Calculated properties

Crystal & System & Theory & Remark & 0/-1 CTL referenced to the 4H-SiC VBM [eV] \\
\hline
near-interface carbon interstitial in SiO$_2$/4H-SiC(1$\bar{1}$00) & depth 0.6 Å in amorphous SiO$_2$ measured from interface 2, bonds to 1 O and 1 Si in the +2 charge state and to 3 Si in the -2 state & DFT (r2SCAN) & one site in one model; includes a wider rearrangement of the stack; the same calculation in HSE06 missed its lab check & 2.42 \\